First-principles data

HfO₂ on the Ga-terminated GaAs(001) surface, mean line of the regular As atoms inside the GaAs in a stack
functional: HSE06 ΔSCF
remark: one small model of the interface
difference of the As 3d binding energy from that of gaseous AsH3 (the solid's counted from the valence band maximum of GaAs, and the gas's from the vacuum level): -8.34 eV

(110)_bcc//(111)_fcc Mo/Rh interphase boundary, listed from the bottom up, matched at 9:11 surface cells, strained by up to 2.2%, each crystal's close-packed rows turned from the last one's by 5°
functional: r2SCAN
remark: an idealized interface
interlayer spacing (between the lower Mo and the upper Rh): 2.20 Å
shortest Mo-Rh distance (between the lower Mo and the upper Rh): 2.57 Å

gaseous WH2F3⁻, anion of: trifluorodihydridotungsten
functional: ωB97M-V//ωB97X-D3(BJ)
remark: a ground state's spin is unsure; spin-contaminated
ground-state spin multiplicity: 1

amorphous In-Ga-Zn oxide (In:Ga:Zn = 4:2:3), hydroxyl's O at an O vacancy holding two H (charge +2)
functional: LAK ΔSCF on r2SCAN geometries
remark: a learned potential made the glass; without the cell's charged background, about 0.2 eV higher per unit of positive charge
core-level O 1s binding-energy shift (relative to its element's mean in the defect-free film, mean over 6 sites): 1.80 eV
core-level O 1s binding-energy shift (relative to its element's mean in the defect-free film, lowest of 6 sites): 1.36 eV
core-level O 1s binding-energy shift (relative to its element's mean in the defect-free film, highest of 6 sites): 2.24 eV